Relaxed structures from a DFT study of Al on Au's site at the 1/2⟨110⟩ 60° dislocation in Au (Fm-3m)

They can include metastable forms and reference structures, such as a clean host or a free molecule. Learned potentials proposed many of the starting structures, and made any amorphous part.

The defect in the dipole's cell (AlAu629), relaxed in PBEsol with the first 426 atoms held:
630
Lattice="43.9403 0 -0.7218 1.2405 28.2963 0.7132 0 0 8.6613" pbc="T T T"
Au 36.045 0.956 -0.277
Au 20.598 1.246 -0.286
Au 27.482 3.318 -0.309
Au 32.586 3.256 -0.284
Au 22.343 3.484 -0.265
Au 42.462 10.467 -0.264
Au 44.093 12.923 -0.321
Au 37.706 3.279 -0.156
Au 29.203 5.614 -0.243
Au 34.266 5.583 -0.192
Au 24.117 5.735 -0.234
Au 30.933 7.942 -0.177
Au 25.957 8.037 -0.189
Au 40.888 8.031 -0.162
Au 37.557 10.347 -0.157
Au 39.202 12.779 -0.186
Au 40.848 15.215 -0.201
Au 42.473 17.647 -0.219
Au 41.219 1.049 -0.068
Au 39.33 5.637 -0.109
Au 35.922 7.942 -0.146
Au 42.842 3.41 -0.025
Au 3.418 10.666 0.269
Au 1.867 8.208 0.388
Au 1.799 15.387 0.369
Au 20.11 27.293 0.397
Au 40.818 26.998 0.543
Au 42.774 22.468 0.58
Au 0.494 5.775 0.713
Au 44.384 24.811 0.692
Au 2.457 1.239 0.805
Au 4.097 3.591 0.917
Au 7.662 1.351 1.085
Au 30.035 3.273 1.136
Au 18.012 1.334 1.193
Au 12.848 1.4 1.218
Au 35.143 3.259 1.212
Au 24.919 3.391 1.15
Au 19.751 3.582 1.217
Au 31.735 5.588 1.218
Au 26.666 5.664 1.198
Au 21.545 5.822 1.233
Au 5.761 5.899 1.224
Au 43.357 8.107 1.224
Au 40.011 10.398 1.245
Au 41.647 12.837 1.196
Au 43.294 15.285 1.17
Au 38.634 0.983 1.28
Au 9.334 3.659 1.262
Au 14.542 3.7 1.284
Au 36.798 5.597 1.295
Au 16.305 5.97 1.303
Au 33.429 7.931 1.283
Au 28.44 7.978 1.257
Au 38.409 7.977 1.301
Au 23.492 8.119 1.263
Au 18.646 8.322 1.307
Au 41.597 20.023 1.274
Au 43.805 1.14 1.448
Au 40.27 3.332 1.357
Au 41.872 5.698 1.374
Au 11.007 5.981 1.366
Au 9.122 8.33 1.445
Au 13.89 8.419 1.369
Au 20.42 10.669 1.357
Au 15.572 10.831 1.417
Au 10.721 10.801 1.496
Au 12.356 13.234 1.533
Au 17.24 13.196 1.471
Au 18.917 15.545 1.533
Au 4.005 22.616 1.545
Au 2.067 27.171 1.468
Au 5.866 10.718 1.619
Au 7.485 13.149 1.627
Au 9.132 15.587 1.625
Au 14.023 15.634 1.564
Au 10.79 18.008 1.618
Au 15.715 18.008 1.606
Au 7.477 20.34 1.625
Au 12.456 20.394 1.639
Au 9.081 22.722 1.625
Au 5.604 24.982 1.56
Au 7.237 27.334 1.633
Au 4.296 8.295 1.67
Au 4.246 15.476 1.737
Au 5.88 17.917 1.686
Au 2.531 20.204 1.712
Au 17.445 20.357 1.665
Au 14.144 22.739 1.703
Au 10.732 25.063 1.705
Au 0.971 10.565 1.813
Au 2.598 13.026 1.765
Au 0.98 17.745 1.847
Au 15.841 25.058 1.786
Au 12.407 27.382 1.825
Au 17.54 27.356 1.858
Au 41.772 24.726 1.986
Au 43.414 27.073 2.108
Au 1.488 3.501 2.22
Au 3.093 5.848 2.314
Au 5.052 1.319 2.366
Au 36.045 0.956 2.61
Au 20.598 1.246 2.601
Au 10.262 1.38 2.627
Au 27.482 3.318 2.578
Au 32.586 3.256 2.603
Au 22.343 3.484 2.622
Au 6.723 3.623 2.591
Au 29.203 5.614 2.644
Au 42.462 10.467 2.623
Au 44.093 12.923 2.566
Au 44.024 20.101 2.555
Au 15.429 1.388 2.66
Au 37.706 3.279 2.731
Au 11.938 3.695 2.737
Au 17.148 3.66 2.698
Au 34.266 5.583 2.695
Au 24.117 5.735 2.653
Au 18.942 5.908 2.709
Au 30.933 7.942 2.711
Au 35.922 7.942 2.741
Au 25.957 8.037 2.698
Au 40.888 8.031 2.725
Au 21.054 8.219 2.725
Au 37.557 10.347 2.73
Au 39.202 12.779 2.701
Au 40.848 15.215 2.687
Au 42.473 17.647 2.668
Au 41.219 1.049 2.819
Au 39.33 5.637 2.779
Au 8.383 5.939 2.796
Au 13.651 5.997 2.784
Au 11.514 8.386 2.846
Au 16.263 8.397 2.781
Au 17.998 10.77 2.828
Au 42.842 3.41 2.863
Au 13.146 10.839 2.897
Au 19.678 13.114 2.891
Au 14.798 13.238 2.943
Au 1.439 22.538 2.922
Au 3.031 24.902 2.941
Au 6.713 8.3 2.967
Au 8.297 10.752 2.992
Au 9.92 13.196 3.019
Au 11.576 15.624 3.033
Au 16.472 15.608 2.99
Au 18.173 17.963 3.049
Au 6.548 22.679 3.028
Au 4.653 27.264 2.984
Au 5.044 13.1 3.134
Au 6.69 15.538 3.118
Au 8.333 17.971 3.086
Au 13.252 18.023 3.052
Au 4.998 20.283 3.091
Au 9.963 20.378 3.069
Au 14.952 20.387 3.098
Au 11.613 22.74 3.112
Au 8.168 25.039 3.072
Au 3.418 10.666 3.156
Au 3.428 17.845 3.199
Au 16.676 22.719 3.165
Au 18.393 25.019 3.232
Au 13.289 25.069 3.204
Au 9.827 27.364 3.191
Au 1.867 8.208 3.275
Au 1.799 15.387 3.256
Au 20.11 27.293 3.284
Au 14.975 27.384 3.3
Au 40.818 26.998 3.43
Au 42.774 22.468 3.467
Au 0.494 5.775 3.6
Au 44.384 24.811 3.579
Au 2.457 1.239 3.692
Au 4.097 3.591 3.804
Au 7.662 1.351 3.972
Au 30.035 3.273 4.023
Au 24.919 3.391 4.037
Au 18.012 1.334 4.08
Au 12.848 1.4 4.105
Au 35.143 3.259 4.099
Au 19.751 3.582 4.104
Au 9.334 3.659 4.149
Au 31.735 5.588 4.105
Au 26.666 5.664 4.085
Au 21.545 5.822 4.12
Au 5.761 5.899 4.111
Au 28.44 7.978 4.144
Au 43.357 8.107 4.111
Au 40.011 10.398 4.132
Au 41.647 12.837 4.083
Au 43.294 15.285 4.057
Au 38.634 0.983 4.167
Au 40.27 3.332 4.244
Au 14.542 3.7 4.171
Au 36.798 5.597 4.182
Au 16.305 5.97 4.191
Au 33.429 7.931 4.17
Au 38.409 7.977 4.188
Au 23.492 8.119 4.15
Au 18.646 8.322 4.194
Au 20.42 10.669 4.245
Au 41.597 20.023 4.161
Au 43.805 1.14 4.335
Au 41.872 5.698 4.261
Au 11.007 5.981 4.253
Au 9.122 8.33 4.332
Au 13.89 8.419 4.257
Au 15.572 10.831 4.304
Au 10.721 10.801 4.383
Au 12.356 13.234 4.42
Au 17.24 13.196 4.358
Au 18.917 15.545 4.42
Au 4.005 22.616 4.433
Au 5.604 24.982 4.447
Au 2.067 27.171 4.355
Au 5.866 10.718 4.506
Au 7.485 13.149 4.514
Au 9.132 15.587 4.512
Au 14.023 15.634 4.451
Au 10.79 18.008 4.505
Au 15.715 18.008 4.493
Au 7.477 20.34 4.512
Au 12.456 20.394 4.526
Au 9.081 22.722 4.512
Au 7.237 27.334 4.52
Au 4.296 8.295 4.557
Au 4.246 15.476 4.624
Au 5.88 17.917 4.573
Au 2.531 20.204 4.599
Au 17.445 20.357 4.552
Au 14.144 22.739 4.59
Au 10.732 25.063 4.592
Au 0.971 10.565 4.7
Au 2.598 13.026 4.652
Au 0.98 17.745 4.734
Au 15.841 25.058 4.673
Au 12.407 27.382 4.712
Au 17.54 27.356 4.746
Au 41.772 24.726 4.873
Au 43.414 27.073 4.996
Au 1.488 3.501 5.107
Au 3.093 5.848 5.201
Au 5.052 1.319 5.253
Au 44.024 20.101 5.442
Au 36.045 0.956 5.497
Au 20.598 1.246 5.488
Au 10.262 1.38 5.514
Au 15.429 1.388 5.547
Au 27.482 3.318 5.465
Au 32.586 3.256 5.49
Au 22.343 3.484 5.51
Au 6.723 3.623 5.478
Au 29.203 5.614 5.531
Au 24.117 5.735 5.54
Au 42.462 10.467 5.51
Au 44.093 12.923 5.453
Au 37.706 3.279 5.618
Au 11.938 3.695 5.624
Au 17.148 3.66 5.586
Au 34.266 5.583 5.582
Au 18.942 5.908 5.596
Au 30.933 7.942 5.598
Au 35.922 7.942 5.628
Au 25.957 8.037 5.586
Au 40.888 8.031 5.612
Au 21.054 8.219 5.612
Au 37.557 10.347 5.617
Au 39.202 12.779 5.588
Au 40.848 15.215 5.574
Au 42.473 17.647 5.555
Au 41.219 1.049 5.706
Au 39.33 5.637 5.666
Au 8.383 5.94 5.683
Au 13.651 5.997 5.671
Au 11.514 8.386 5.733
Au 16.263 8.397 5.668
Au 17.998 10.77 5.715
Au 42.842 3.41 5.75
Au 13.145 10.839 5.784
Au 19.678 13.114 5.778
Au 14.798 13.238 5.83
Au 1.439 22.538 5.809
Au 3.031 24.902 5.828
Au 6.713 8.3 5.855
Au 8.297 10.752 5.879
Au 9.92 13.196 5.906
Au 11.576 15.624 5.92
Au 16.472 15.608 5.877
Au 13.252 18.023 5.939
Au 18.173 17.963 5.936
Au 6.548 22.679 5.916
Au 4.653 27.264 5.871
Au 3.418 10.666 6.043
Au 5.044 13.1 6.021
Au 6.69 15.538 6.005
Au 8.333 17.971 5.973
Au 4.998 20.283 5.978
Au 9.963 20.378 5.956
Au 14.952 20.387 5.985
Au 11.613 22.74 5.999
Au 8.168 25.039 5.959
Au 1.799 15.387 6.143
Au 3.428 17.845 6.086
Au 16.676 22.719 6.052
Au 18.393 25.019 6.119
Au 13.289 25.069 6.091
Au 9.827 27.364 6.078
Au 1.867 8.208 6.162
Au 20.11 27.293 6.171
Au 14.975 27.384 6.187
Au 40.818 26.998 6.317
Au 42.774 22.468 6.354
Au 0.494 5.775 6.487
Au 44.384 24.811 6.466
Au 2.457 1.239 6.579
Au 4.097 3.591 6.692
Au 7.662 1.351 6.859
Au 30.035 3.273 6.91
Au 24.919 3.391 6.925
Au 43.294 15.285 6.944
Au 18.012 1.334 6.968
Au 12.848 1.4 6.992
Au 35.143 3.259 6.987
Au 19.751 3.582 6.991
Au 9.334 3.659 7.037
Au 31.735 5.588 6.992
Au 26.666 5.664 6.973
Au 21.545 5.822 7.007
Au 5.761 5.899 6.998
Au 28.44 7.978 7.031
Au 23.492 8.119 7.038
Au 43.357 8.107 6.999
Au 40.011 10.398 7.019
Au 41.647 12.837 6.971
Au 41.597 20.023 7.048
Au 38.634 0.983 7.053
Au 40.27 3.332 7.131
Au 14.542 3.7 7.058
Au 36.798 5.597 7.069
Au 41.872 5.698 7.149
Au 11.007 5.981 7.14
Au 16.305 5.97 7.078
Au 33.429 7.931 7.057
Au 38.409 7.977 7.075
Au 18.646 8.322 7.081
Au 13.89 8.419 7.144
Au 20.42 10.669 7.131
Au 43.805 1.14 7.223
Au 9.122 8.33 7.219
Au 15.572 10.831 7.191
Au 17.24 13.196 7.245
Au 2.067 27.171 7.242
Au 10.721 10.801 7.27
Au 12.356 13.234 7.307
Au 18.917 15.545 7.307
Au 14.023 15.634 7.338
Au 4.005 22.616 7.32
Au 5.604 24.982 7.334
Au 4.296 8.295 7.444
Au 5.866 10.718 7.393
Au 7.485 13.149 7.402
Au 9.132 15.587 7.399
Au 10.79 18.008 7.392
Au 15.715 18.008 7.38
Au 7.477 20.34 7.399
Au 12.456 20.394 7.413
Au 17.445 20.357 7.439
Au 9.081 22.722 7.399
Au 7.237 27.334 7.407
Au 2.598 13.026 7.539
Au 4.246 15.476 7.511
Au 5.88 17.917 7.461
Au 2.531 20.204 7.486
Au 14.144 22.739 7.477
Au 10.732 25.063 7.479
Au 0.971 10.565 7.586
Au 0.98 17.745 7.621
Au 15.841 25.058 7.56
Au 12.407 27.382 7.599
Au 17.54 27.356 7.633
Au 41.772 24.726 7.76
Au 43.414 27.073 7.883
Au 1.488 3.502 7.994
Au 5.052 1.319 8.14
Au 3.093 5.848 8.088
Au 44.024 20.101 8.33
Au 10.262 1.38 8.401
Au 15.429 1.388 8.434
Au 6.723 3.623 8.365
Au 11.938 3.695 8.511
Au 17.148 3.66 8.472
Au 18.942 5.908 8.483
Au 21.054 8.219 8.499
Au 8.383 5.939 8.569
Au 13.651 5.997 8.558
Au 11.514 8.386 8.62
Au 16.263 8.397 8.555
Au 17.998 10.77 8.602
Au 6.713 8.3 8.741
Au 13.146 10.839 8.671
Au 19.678 13.114 8.665
Au 14.798 13.238 8.717
Au 1.439 22.538 8.695
Au 3.031 24.902 8.715
Au 8.297 10.752 8.766
Au 9.92 13.196 8.793
Au 11.576 15.624 8.807
Au 16.472 15.608 8.764
Au 13.252 18.023 8.826
Au 18.173 17.963 8.823
Au 9.963 20.378 8.843
Au 6.548 22.679 8.802
Au 8.168 25.039 8.846
Au 4.653 27.264 8.757
Au 5.044 13.1 8.908
Au 6.69 15.538 8.892
Au 8.333 17.971 8.86
Au 4.998 20.283 8.865
Au 14.952 20.387 8.872
Au 11.613 22.74 8.886
Au 16.676 22.719 8.939
Au 3.428 17.845 8.973
Au 18.393 25.019 9.006
Au 13.289 25.069 8.977
Au 9.827 27.364 8.965
Au 14.975 27.384 9.074
Au 30.895 0.941 -0.378
Au 25.769 1.042 -0.358
Au 32.638 10.304 -0.128
Au 27.719 10.378 -0.125
Au 29.421 12.73 -0.067
Au 34.318 12.7 -0.107
Au 35.974 15.128 -0.092
Au 37.596 17.57 -0.061
Au 24.543 12.901 -0.036
Au 31.098 15.095 -0.018
Au 26.224 15.253 0.034
Au 32.763 17.483 0.023
Au 39.17 20.019 -0.027
Au 21.355 15.454 0.073
Au 27.917 17.629 0.095
Au 23.056 17.794 0.144
Al 29.618 19.893 0.144
Au 34.343 19.945 0.087
Au 32.265 22.359 0.143
Au 37.495 22.379 0.129
Au 24.861 20.133 0.199
Au 19.934 20.302 0.223
Au 26.899 22.465 0.224
Au 28.744 24.636 0.224
Au 33.943 24.644 0.191
Au 21.756 22.607 0.272
Au 39.151 24.696 0.324
Au 23.528 24.864 0.305
Au 30.442 26.932 0.267
Au 35.61 26.946 0.295
Au 25.279 27.099 0.325
Au 33.462 0.941 1.094
Au 28.333 0.975 1.067
Au 23.187 1.143 1.118
Au 30.175 10.325 1.316
Au 35.1 10.314 1.307
Au 25.277 10.458 1.323
Au 36.761 12.734 1.303
Au 38.408 15.171 1.303
Au 40.025 17.602 1.316
Au 31.87 12.696 1.36
Au 26.98 12.808 1.389
Au 22.111 13.007 1.425
Au 33.54 15.093 1.393
Au 28.658 15.165 1.446
Au 35.175 17.528 1.433
Au 23.788 15.345 1.497
Au 30.322 17.542 1.488
Au 31.912 19.931 1.521
Au 36.75 19.992 1.491
Au 25.481 17.688 1.567
Au 20.62 17.89 1.6
Au 27.308 20.045 1.586
Au 29.581 22.267 1.583
Au 34.881 22.347 1.562
Au 31.315 24.607 1.648
Au 22.406 20.225 1.659
Au 40.111 22.416 1.687
Au 24.32 22.525 1.696
Au 19.211 22.673 1.725
Au 36.544 24.665 1.662
Au 26.12 24.769 1.715
Au 33.014 26.92 1.706
Au 27.87 26.99 1.731
Au 20.953 24.952 1.775
Au 38.209 26.969 1.831
Au 22.69 27.203 1.808
Au 30.895 0.941 2.509
Au 25.768 1.044 2.529
Au 32.638 10.304 2.758
Au 27.719 10.379 2.76
Au 22.844 10.557 2.78
Au 29.422 12.733 2.816
Au 34.318 12.701 2.78
Au 24.541 12.894 2.85
Au 35.975 15.129 2.796
Au 37.595 17.571 2.827
Au 31.098 15.099 2.863
Au 26.217 15.23 2.919
Au 32.746 17.498 2.908
Au 39.171 20.019 2.859
Au 21.355 15.453 2.961
Au 27.89 17.559 2.989
Au 23.054 17.794 3.03
Au 29.62 19.904 3.034
Au 34.338 19.944 2.962
Au 32.252 22.326 3.036
Au 37.495 22.378 3.016
Au 24.853 20.13 3.078
Au 19.932 20.301 3.11
Au 26.919 22.432 3.108
Au 28.729 24.645 3.105
Au 33.936 24.632 3.079
Au 21.755 22.605 3.159
Au 39.15 24.695 3.211
Au 23.527 24.863 3.192
Au 30.438 26.933 3.153
Au 35.606 26.943 3.182
Au 25.278 27.099 3.213
Au 33.463 0.941 3.981
Au 28.333 0.973 3.954
Au 23.187 1.144 4.005
Au 30.174 10.326 4.202
Au 35.1 10.314 4.194
Au 25.275 10.454 4.211
Au 31.87 12.691 4.245
Au 36.761 12.734 4.19
Au 38.409 15.17 4.19
Au 40.027 17.602 4.203
Au 26.976 12.794 4.278
Au 22.11 13.007 4.313
Au 28.656 15.129 4.338
Au 33.537 15.094 4.277
Au 35.167 17.531 4.317
Au 23.786 15.343 4.386
Au 30.326 17.479 4.394
Au 36.748 19.991 4.377
Au 34.885 22.339 4.449
Au 25.471 17.683 4.456
Au 20.622 17.89 4.488
Au 31.988 19.903 4.45
Au 27.244 20.02 4.504
Au 22.404 20.225 4.548
Au 29.573 22.342 4.505
Au 31.324 24.616 4.53
Au 36.54 24.664 4.549
Au 40.112 22.416 4.574
Au 24.317 22.52 4.58
Au 19.21 22.673 4.612
Au 26.122 24.761 4.596
Au 33.016 26.922 4.593
Au 27.866 26.991 4.622
Au 20.953 24.952 4.662
Au 38.208 26.968 4.718
Au 22.689 27.203 4.695
Au 30.893 0.941 5.396
Au 25.768 1.044 5.418
Au 32.638 10.302 5.646
Au 27.719 10.375 5.649
Au 22.844 10.557 5.668
Au 29.421 12.723 5.709
Au 34.317 12.7 5.666
Au 24.541 12.895 5.739
Au 35.973 15.129 5.681
Au 37.595 17.571 5.711
Au 39.17 20.019 5.746
Au 31.099 15.084 5.756
Au 26.217 15.231 5.808
Au 21.356 15.454 5.848
Au 32.748 17.489 5.805
Au 27.892 17.558 5.864
Au 23.057 17.797 5.922
Au 29.62 19.902 5.916
Au 34.343 19.942 5.874
Au 32.254 22.325 5.911
Au 37.495 22.378 5.903
Au 24.862 20.135 5.984
Au 19.932 20.302 5.999
Au 26.914 22.434 5.988
Au 21.756 22.606 6.046
Au 28.731 24.634 6.009
Au 33.935 24.633 5.964
Au 30.436 26.931 6.041
Au 39.15 24.695 6.098
Au 23.527 24.864 6.077
Au 35.606 26.943 6.069
Au 25.278 27.1 6.097
Au 28.333 0.974 6.842
Au 33.461 0.94 6.868
Au 23.187 1.143 6.892
Au 30.175 10.323 7.091
Au 35.1 10.314 7.081
Au 25.276 10.457 7.099
Au 31.87 12.692 7.135
Au 36.761 12.734 7.077
Au 38.408 15.171 7.077
Au 40.025 17.602 7.09
Au 26.978 12.802 7.167
Au 22.111 13.009 7.2
Au 28.657 15.15 7.23
Au 33.539 15.089 7.164
Au 35.176 17.526 7.202
Au 23.789 15.348 7.274
Au 30.326 17.509 7.291
Au 25.487 17.695 7.344
Au 36.751 19.991 7.265
Au 34.882 22.347 7.335
Au 20.62 17.89 7.375
Au 31.917 19.926 7.38
Au 27.325 20.064 7.426
Au 22.408 20.226 7.434
Au 29.588 22.253 7.429
Au 31.313 24.607 7.41
Au 36.543 24.665 7.435
Au 40.111 22.415 7.461
Au 24.319 22.526 7.468
Au 19.211 22.673 7.499
Au 26.12 24.769 7.479
Au 20.953 24.953 7.549
Au 33.012 26.921 7.479
Au 27.871 26.987 7.508
Au 38.209 26.969 7.604
Au 22.69 27.203 7.582
Au 22.844 10.557 8.554
